Calculated properties

Calculations on monoclinic Ge4SSe2Te (space group #6) (-2% uniaxial deformation along [100]) with rev-vdW-DF2 yield a longest S–neighbour distance in the first coordination sphere of 2.525 Å and an average transverse strain of 0.659 %.
With r2SCAN+D3(BJ), we obtain for monoclinic Ga8Se5S3 (space group #8) (-1.2% (100) biaxial strain) a longest S–neighbour distance in the first coordination sphere of 2.339 Å and an ε_⊥ (normal to the (100) plane) of 0.816 %.